Crystal  System  Theory  Remark  ¹⁷O QCC (C_Q) [MHz]  Electric field gradient asymmetry parameter
amorphous InGaZnO4 of low density (5.53 g/cm³)  O atom (bonded to 1 In and 3 Zn; 3.85 Å from the defect) at interstitial H (charge +1; as a hydroxyl; nearest metals Ga at 2.4 Å, Ga at 2.5 Å, In at 2.7 Å, Ga at 2.8 Å and In at 3.5 Å)  DFT-r2SCAN  such values missed their lab check; a learned potential made the glass  -2.37  0.74